Ni6ScAsP3 (space group P-6m2), under uniaxial strain of +2.4% in the [0001] direction, other dimensions fixed / PBE / D(E) averaged from about 0.4 eV below to about 0.4 eV above EF 0.579 states/eV per atom / elastic strain energy 5.067 meV per atom / stress along the uniaxial loading direction (positive for tension) 5.555 GPa
Ni3Mo2P (space group P63/mmc), (10-10) in-plane biaxial strain of -0.75% / WC / D(E) averaged from about 0.4 eV below to about 0.4 eV above EF 0.834 states/eV per atom